Calculated properties

1. Co2RhIr (space group I-4m2): DFT (r2SCAN) electrons per atom (filled shells, Co 3d) 7.7, band centre from the Fermi level (filled shells, Co 3d) -2.71 eV, electrons per atom (filled shells, Rh 4d) 8.3, band centre from the Fermi level (filled shells, Rh 4d) -3.24 eV, electrons per atom (filled shells, Ir 5d) 8.0, band centre from the Fermi level (filled shells, Ir 5d) -3.63 eV
2. YMg15 (space group P-6m2): DFT (r2SCAN) width of hyperbolic range 0.00 eV, mean interband ε2 from 800 to 2500 nm 82